Pca2₁ HfO$_{2}$ with 6.25% Sc on cation sites, compensated by vacancies on 1.56% of O sites, (001) film, +2% epitaxial strain, one Hf$_{30}$Sc$_{2}$O$_{63}$ SQS supercell
functional: r2SCAN+rVV10
average QTAIM atomic charge of Sc: 2.12 e
average QTAIM atomic charge of Hf: 2.73 e
average QTAIM atomic charge of O: -1.37 e